Calculated properties

V_O–2H complex near the interface of a-La2O3 on a-SiO2, 0.5 Å into the amorphous La2O3 from interface 1
functional: TASK
remark: one site in one model; a metastable level in HSE06; the passivant doesn't stay bonded at the defect; includes a wider rearrangement of the stack; an unsure charge correction; the same calculation in HSE06 missed its lab check
+4/+3 CTL referenced to the VBM of amorphous La2O3: 4.46 eV